First-principles data

[r2SCAN] trigonal P3S6Tm7 in No. 162: bulk modulus = 67 GPa
[r2SCAN] orthorhombic copper germanium telluride (Cu2GeTe3) in No. 44: bulk modulus = 55 GPa
[r2SCAN] orthorhombic AgCa in No. 63: bulk modulus = 38 GPa
[r2SCAN] orthorhombic erbium monosilicide (ErSi) in No. 63: bulk modulus = 100 GPa
[PBEsol] orthorhombic Sn2Ta in No. 70: bulk modulus = 115 GPa
[r²SCAN+U] Li3Mg2FeO6 in C2/m: bulk modulus = 114 GPa
[r2SCAN] orthorhombic Hf5InLa3S10Se3 in No. 42: bulk modulus = 50 GPa
[r2SCAN] trigonal AcAgAs2Mg in No. 156: bulk modulus = 65 GPa
[r2SCAN] Li6AcSb3 in R-3m: bulk modulus = 38 GPa
[r2SCAN] cubic AuBaSi in No. 198: bulk modulus = 63 GPa
[r²SCAN+rVV10] hexagonal C24Ca3F2 in No. 191: bulk modulus = 146 GPa
[r2SCAN] Rb2Hf6N9 in P-31m: bulk modulus = 113 GPa
[r2SCAN] monoclinic CsHf4N10RbSc4 in No. 10: bulk modulus = 161 GPa
[r2SCAN] tetragonal C2N5Ti8 in No. 92: bulk modulus = 245 GPa
[r²SCAN+rVV10] trigonal CrO8ReTl in No. 147: bulk modulus = 21 GPa
[r2SCAN] triclinic BGe15Nb31V in No. 1: bulk modulus = 189 GPa